formula	symmetry	system	functional	remark	result
PtPdV6Ge4	Pm	-	HISS	-	electronic DOS in a window of about ±0.4 eV centered on the Fermi energy 0.362 states/eV per atom
Nb1 Se8 Ta1 W2	P3m1, trigonal	-	rev-vdW-DF2	-	electronic DOS in a window of about ±0.4 eV centered on the Fermi energy 0.380 states/eV per atom
La1 Po4 Y3	Pm-3m, cubic	-	AM05	-	electronic DOS in a window of about ±0.4 eV centered on the Fermi energy 0.728 states/eV per atom
Ag1 Bi2 Pd9	P4/mmm, tetragonal	Zn_Pd center (site 2 of 4), on 1 of 18 sublattice sites	DFT-PBEsol	-	electronic DOS in a window of about ±0.4 eV centered on the Fermi energy 0.553 states/eV per atom
Si2 Ta1 Zr3	Fmm2, orthorhombic	-	DFT-r2SCAN	-	electronic DOS in a window of about ±0.4 eV centered on the Fermi energy 0.426 states/eV per atom
Hf2 Pd9 Zr1	P4/mmm, tetragonal	H_i^0 center, 24-atom simulation cell	LDA (VWN)	doubtful: the average over energy may be far from the value at the Fermi level itself, and can even change the other way	electronic DOS in a window of about ±0.4 eV centered on the Fermi energy 0.331 states/eV per atom
CaBi	P4/mmm	neutral Bi vacancy, 32-atom cell	DFT-r2SCAN	-	electronic DOS in a window of about ±0.4 eV centered on the Fermi energy 0.336 states/eV per atom
Au6 Pd1	P4/mmm, tetragonal	V_Pd^0 center, 28-atom simulation cell	r2SCAN+D3(BJ)-ATM	-	electronic DOS in a window of about ±0.4 eV centered on the Fermi energy 0.269 states/eV per atom
MgTiPdIn	P4mm	Co substituting for Pd, 25% Co	DFT-HSE06	-	electronic DOS in a window of about ±0.4 eV centered on the Fermi energy 0.411 states/eV per atom
Ca1 In1 Pd1	P31m, trigonal	Li_Pd center (next to 3 Ca and 6 In), on 1 of 9 sublattice sites	DFT (LDA)	-	electronic DOS in a window of about ±0.4 eV centered on the Fermi energy 0.496 states/eV per atom
Ca3 Ge3 Pt2	P21/m, monoclinic	-	DFT-r2SCAN	-	electronic DOS in a window of about ±0.4 eV centered on the Fermi energy 0.468 states/eV per atom
Ir4 Mg1 Sb3 Sr2	P-4m2, tetragonal	Sn_Sb center (5-fold site), on 1 of 12 sublattice sites	r2SCAN+SOC	-	electronic DOS in a window of about ±0.4 eV centered on the Fermi energy 0.473 states/eV per atom
Ca1 Ga4 Ni1	Pmma, orthorhombic	-	SOGGA	-	electronic DOS in a window of about ±0.4 eV centered on the Fermi energy 0.319 states/eV per atom
As2 Bi1 La4 Sb1	P2/m, monoclinic	Sr_La center (next to 3 As, 2 Bi and 1 Sb), on 1 of 16 sublattice sites	DFT-HSE06	-	electronic DOS in a window of about ±0.4 eV centered on the Fermi energy 0.235 states/eV per atom
Al3 W1	Pmm2, orthorhombic	Ta_W center, on 1 of 8 sublattice sites	AM05	-	electronic DOS in a window of about ±0.4 eV centered on the Fermi energy 0.353 states/eV per atom
In4 Pt1 Sr1	P21/m, monoclinic	V_Pt^0 center, 24-atom simulation cell	DFT-HSE06	-	electronic DOS in a window of about ±0.4 eV centered on the Fermi energy 0.346 states/eV per atom
Ir7 V1	Fm-3m, cubic	-	OFR2	-	electronic DOS in a window of about ±0.4 eV centered on the Fermi energy 0.803 states/eV per atom
hcp Ru	-	Mg_Ru center, on 1 of 36 sublattice sites	DFT-r2SCAN	-	electronic DOS in a window of about ±0.4 eV centered on the Fermi energy 0.817 states/eV per atom
B1 La2 Pd6	R-3m, rhombohedral	P_B center, on 1 of 4 sublattice sites	OFR2	-	electronic DOS in a window of about ±0.4 eV centered on the Fermi energy 0.326 states/eV per atom
Au4 Ti1	I4/m, tetragonal	Al_Au center, 25% Al doping	LAK	doubtful: the average over energy may be far from the value at the Fermi level itself, and can even change the other way	electronic DOS in a window of about ±0.4 eV centered on the Fermi energy 0.523 states/eV per atom
Cd1 Co3 N1	Pm-3m, cubic	C_N center, on 1 of 7 sublattice sites	DFT-PBEsol	-	electronic DOS in a window of about ±0.4 eV centered on the Fermi energy 1.065 states/eV per atom; spin polarization near the Fermi level -37.65 %; net spin magnetisation per cell 20.07 μ_B; highest spin moment of any atom 0.984 μ_B
In1 Mo1 Nb14	P4/mmm, tetragonal	-	DFT (LDA)	-	electronic DOS in a window of about ±0.4 eV centered on the Fermi energy 1.091 states/eV per atom
S3 Sc2 Zr1	P63/mmc, hexagonal	V_Sc^0 center, 36-atom simulation cell	DFT-HSE06	-	electronic DOS in a window of about ±0.4 eV centered on the Fermi energy 0.345 states/eV per atom
S1 Sc4 Se5	C2/m, monoclinic	-	HSEsol	-	electronic DOS in a window of about ±0.4 eV centered on the Fermi energy 0.032 states/eV per atom